Computed values

Calculations on Lu+Ta co-substituted Hf0.5Zr0.5O2 with the tetragonal P42/nmc structure (cation-site fractions: 6.25% Lu, 6.25% Ta) (stress-free, one quasi-random Hf14Zr14Lu2Ta2O64 cell) with LDA (remark: the same calculation in r2SCAN+rVV10 missed its lab check) yield an energy relative to the polar orthorhombic Pca2_1 phase of 33.5 meV per formula unit. Calculations on antipolar orthorhombic (Pbca) HfO2 with Sb on 18.8% of the cation sites and compensating vacancies on 4.69% of the O sites (stress-free, one quasi-random Hf26Sb6O61 cell) with r2SCAN (remark: not checked against measurements; a more distorted form of the stress-free antipolar phase is lower) yield an energy relative to the polar orthorhombic Pca2_1 phase of 23.4 meV per formula unit. Calculations on orthorhombic antipolar HfO2 (space group No. 61, Pbca) containing neodymium on 6.25% of its cation sites and charge-balancing oxygen vacancies on 1.56% of its O sites (stress-free, one quasi-random Hf30Nd2O63 cell) with r2SCAN (remark: not checked against measurements) yield an energy relative to the polar orthorhombic Pca2_1 phase of -10.6 meV per formula unit. Calculations on HfO2:Co (6.25 cat%) in the monoclinic P21/c phase with compensating V_O on 3.12% of sites (stress-free, one quasi-random Hf30Co2O62 cell) with HSE06 on r2SCAN+rVV10 geometries (remark: not checked against measurements) yield an energy relative to the polar orthorhombic Pca2_1 phase of -74.1 meV per formula unit.